Simulation summary

Within optB88-vdW//rev-vdW-DF2, CCHC on N/Rh(111) at an N precoverage of 4.0 atoms/nm² (in-plane cell area 1.01 nm²) (remark: the same calculation in rev-vdW-DF2 missed its lab check on clean surfaces) is found to have a formation energy (against CH4(g) and H2(g)) of 4.50 eV and a change in adsorption energy from the clean surface (positive if weaker) of 0.50 eV.
Within r2SCAN+rVV10//rev-vdW-DF2, CH3CH2CH2C adsorbed on the TiSi2 (131) facet terminated by silicon and titanium (C54 structure, a axis shortest, c axis longest) (remark: the same calculation in rev-vdW-DF2 missed its lab check) is found to have a formation energy (against CH4(g) and H2(g)) of 2.51 eV.
Within rev-vdW-DF2, Ni(CH2CHCH2)(CH2CHCH)/δ-Ni2Si(100) (Ni-terminated, axes b < a < c) (remark: this method missed its lab check) is found to have a formation energy (against Ni(s), CH4(g) and H2(g)) of 4.81 eV.
Within rev-vdW-DF2, CH3N(CH)CH2 adsorbed on Al/Rh-terminated RhAl(110) (remark: this method missed its lab check) is found to have a formation energy (against CH4(g), NH3(g) and H2(g)) of 3.09 eV.
Within optB88-vdW//rev-vdW-DF2, Si2 adsorbed at the Si-terminated (011) face of MnP-structured RhSi, with axes b < a < c (remark: the same calculation in rev-vdW-DF2 missed its lab check) is found to have a formation energy (against SiH4(g) and H2(g)) of -0.46 eV.
Within RPBE//rev-vdW-DF2, Ni(CH3C(O)CHC(CH2)O)(acac) adsorbed on Si-terminated NiSi2(111) (acac: acetylacetonate) (remark: the same calculation in rev-vdW-DF2 missed its lab check; some starts fell apart, so it may be short-lived) is found to have a formation energy (against Ni(s), CH4(g), H2O(g) and H2(g)) of 12.59 eV.
Within r²SCAN, an interstitial N2 molecule in amorphous InGaZnO4 (cooled at 270 K/ps) (at a site beside a void where it rests at charge 0 as an N2 molecule, with N bonded to Zn at 2.41 Å, and N bonded to no metal, Fermi level at the conduction band minimum, against N2 gas) (remark: a learned potential made the glass; not checked against measurements; without dispersion; one site in one model; includes a lasting rearrangement of the glass) is found to have a formation energy (charge 0) of 1.12 eV.
Within r2SCAN+rVV10//rev-vdW-DF2, Al(MeCp)Cl adsorbed on Al/Sc-terminated Al3Sc(111) (remark: the same calculation in rev-vdW-DF2 missed its lab check) is found to have a formation energy (against Al(s), CH4(g), HCl(g) and H2(g)) of 4.55 eV.